First-principles data

compound; case; theory; remark; transition-state C–H bond length for the bond being broken [angstrom]; ν‡ (magnitude of the imaginary frequency, fixed slab) [cm⁻¹]; Bader charge on the adsorbate in the transition state (net) [e]; ΔZPE‡ (forward) [eV]
reaction Ti(C6H6)2* → Ti(cyclo[CCHCHCHCHCH])(C6H6)* + H* on Si-terminated C54-TiSi2(111) precovered with 13.2 H per nm²; slab cell with a surface area of 1.82 nm²; rev-vdW-DF2; "the layer has a lower arrangement that the search missed; the surface itself rearranges; counts from the reactant's rearranged layer; the search may have missed a lower arrangement of the layer; may include a further rebuilding of the surface"; 1.48; 1257; -0.36; -0.16